{"formula": "tetragonal BrIRb2", "sg": "P4/mmm, no. 123", "xc": "PET-OMAD-S (machine-learned potential)", "transverse acoustic velocity vT in polycrystalline form [km s⁻¹]": 1.298, "Debye temperature from elastic constants [K]": 121.6}
{"formula": "rhombohedral BaCO3", "sg": "R3m, no. 160", "case": "under uniaxial strain of +4.5% in the [0001] direction", "xc": "GGA-PBEsol", "transverse acoustic velocity vT in polycrystalline form [km s⁻¹]": 2.337, "Debye temperature from elastic constants [K]": 314.0}
{"formula": "zinc-blende GaSb", "sg": "F-43m", "case": "-1% biaxial strain in the (001) plane", "xc": "GGA-PBEsol", "transverse acoustic velocity vT in polycrystalline form [km s⁻¹]": 2.355, "Debye temperature from elastic constants [K]": 256.2, "experimental value": "unstrained GaSb (F-43m): transverse speed of sound 2.52 km/s, Debye temperature 266 K"}
{"formula": "rhombohedral Ca3Ga3Ge2H3Sn", "sg": "R3, no. 146", "xc": "PET-OMAD-S (machine-learned potential)", "transverse acoustic velocity vT in polycrystalline form [km s⁻¹]": 2.572, "Debye temperature from elastic constants [K]": 325.6}
{"formula": "tetragonal Al2As2GaSb", "sg": "I-4m2, no. 119", "xc": "GGA-PBEsol", "transverse acoustic velocity vT in polycrystalline form [km s⁻¹]": 2.845, "Debye temperature from elastic constants [K]": 322.5}
{"formula": "CuAu-I AlAs2Ga", "xc": "PET-OMAD-S (machine-learned potential)", "transverse acoustic velocity vT in polycrystalline form [km s⁻¹]": 2.870, "Debye temperature from elastic constants [K]": 334.8}
{"formula": "tetragonal Mg2SSe", "sg": "P4/mmm, no. 123", "xc": "PET-OMAD-S (machine-learned potential)", "transverse acoustic velocity vT in polycrystalline form [km s⁻¹]": 3.650, "Debye temperature from elastic constants [K]": 452.2}
{"formula": "cubic Ba3F8Sr", "sg": "Pm-3m, no. 221", "xc": "PET-OMAD-S (machine-learned potential)", "transverse acoustic velocity vT in polycrystalline form [km s⁻¹]": 2.224, "Debye temperature from elastic constants [K]": 280.1}
{"formula": "hexagonal diamond Si", "sg": "P63/mmc", "case": "-1.5% biaxial strain in the (10-10) plane", "xc": "GGA-PBEsol", "transverse acoustic velocity vT in polycrystalline form [km s⁻¹]": 4.952, "Debye temperature from elastic constants [K]": 608.2, "experimental value": "unstrained Si (Fd-3m): transverse speed of sound 5.84 km/s (approximate); unstrained Si (diamond type, Fd-3m): Debye temperature 625 K"}
{"formula": "cubic CaF8Sr3", "sg": "Pm-3m, no. 221", "xc": "PET-OMAD-S (machine-learned potential)", "transverse acoustic velocity vT in polycrystalline form [km s⁻¹]": 2.992, "Debye temperature from elastic constants [K]": 400.6}
{"formula": "tetragonal Si3Sn", "sg": "P-4m2, no. 115", "case": "under uniaxial strain of -0.8% in the [100] direction", "xc": "GGA-PBEsol", "transverse acoustic velocity vT in polycrystalline form [km s⁻¹]": 3.591, "Debye temperature from elastic constants [K]": 416.8}
{"formula": "cubic P3SbSc4", "sg": "Pm-3m, no. 221", "xc": "PET-OMAD-S (machine-learned potential)", "transverse acoustic velocity vT in polycrystalline form [km s⁻¹]": 3.518, "Debye temperature from elastic constants [K]": 430.9}
{"formula": "CuAu-ordered GaInP2", "sg": "P-4m2, no. 115", "case": "biaxially strained by +1.5% in the (001) plane", "xc": "GGA-PBEsol", "transverse acoustic velocity vT in polycrystalline form [km s⁻¹]": 2.986, "Debye temperature from elastic constants [K]": 348.0}
{"formula": "rhombohedral MgO2Zn", "sg": "R3m, no. 160", "case": "biaxially strained by +1.5% in the (0001) plane", "xc": "GGA-PBEsol", "transverse acoustic velocity vT in polycrystalline form [km s⁻¹]": 3.224, "Debye temperature from elastic constants [K]": 470.2}
{"formula": "rutile GeO2", "sg": "P42/mnm", "case": "+1% biaxial strain in the (001) plane", "xc": "GGA-PBEsol", "transverse acoustic velocity vT in polycrystalline form [km s⁻¹]": 4.604, "Debye temperature from elastic constants [K]": 717.5, "experimental value": "unstrained GeO2 (rutile, P42/mnm): transverse speed of sound 4.9 km/s (298 K), Debye temperature 773.3 K (293 K, from elastic constants, Hill average of single-crystal elastic constants, ultrasonic pulse)"}
{"formula": "rhombohedral B6Hf2Zr", "sg": "R-3m, no. 166", "xc": "PET-OMAD-S (machine-learned potential)", "transverse acoustic velocity vT in polycrystalline form [km s⁻¹]": 4.650, "Debye temperature from elastic constants [K]": 709.0}